Calculated properties

HISS gives N_i near the SiO₂/Si₃N₄ interface (in a-SiO₂, 5.6 Å from interface 1, bonded to 1 O + 1 Si for q = 0 and 1 O + 2 Si for q = -1) (remark: one site in one model; shallow levels aren't counted) a most stable defect charge state with the Fermi energy at the amorphous Si₃N₄ valence-band edge of 0.00 e and an equilibrium charge state at EF = EC in a-Si₃N₄ of -1 e.